Q: What does PBEsol give for MgTiPt₂ [P4/mmm]?
A: The net moment is 0.1 μB/atom.

Q: What does LDA give for Mn₆InGaC₂ [Fm3̄m]?
A: The net moment is 1.2 μB/atom.

Task: estimate the r2SCAN result for CeSH [P6₃/mmc].
Answer: net moment 0.3 μB/atom

Task: estimate the TM result for B2 CoFe [Pm-3m].
Answer: net moment 2.3 μB/atom
Measurements on CoFe (Pm-3m) find a saturation moment per atom of 2.4 μB (nearly complete atomic order).

Task: estimate the mBJ result for double perovskite Ba2MnWO6 [Fm-3m] (remark: not the ground state).
Answer: net moment 0.5 μB/atom

Task: estimate the AM05 result for Ru3PtNi2 [P3m1].
Answer: net moment 0.2 μB/atom

Q: What does AM05 give for HfV₃N₂ [Amm2] (in the HfZr₃N₂ lattice)?
A: The net moment is 0.1 μB/atom.

Q: What does PBEsol give for Au8Mn3Cu [C2/m]?
A: The net moment is 1.0 μB/atom.